formula; space group; case; theory; remark; result
Ag; Fm-3m, No. 225; Au_Ag; RPBE; the same calculation in PBEsol missed its lab check; "relaxation volume ΔV_rel -0.4 Å³; formation energy sensitivity to equibiaxial tensile strain in the (111) plane, ∂E_form/∂ε 2 meV/%; formation energy change per unit tensile strain under [100] uniaxial stress 0 meV/%"
clean (110) facet of W; -; "reaction [C6H13S]* + HfCp(NMe2)3 → NMe2* + [C6H13S]Hf(C5H5)(NMe2)2 (HfCp(NMe2)3 = (cyclopentadienyl)tris(dimethylamido)hafnium) at a full inhibitor layer of hexanethiol (bound by HexSH → C6H13S* + ½ H2; 6.1 per nm²), at a gas pressure of 10 Pa, in a 1.48 nm² simulation cell"; transition-state theory on rev-vdW-DF2//r²SCAN+rVV10; "not checked against measurements; from a constrained structure, not a true saddle; the final products' energy is unknown; with estimated vibrations"; "lg(r_net / s⁻¹) per site, competing pathways excluded, T = 150 °C -176.6; lg(r_net / s⁻¹) per site, competing pathways excluded, T = 250 °C -144.2; lg(r_net / s⁻¹) per site, competing pathways excluded, T = 350 °C -122.2"